Task: estimate the r²SCAN result for the Nb-Ni-Zn compound NbNi2Zn (Fm-3m).
Answer: reflectance (λ = 450 nm) 51 %, reflectance (λ = 550 nm) 53 %, reflectance (λ = 633 nm) 56 % and reflectance (λ = 650 nm) 55 %

Task: estimate the r²SCAN result for the Mg-Rh-In compound MgRh4In3 (I4/mmm).
Answer: stiffness coefficient c11 278 GPa, stiffness coefficient c12 90.7 GPa, stiffness coefficient c13 119 GPa, stiffness coefficient c33 249 GPa, stiffness coefficient c44 93.4 GPa and stiffness coefficient c66 65.6 GPa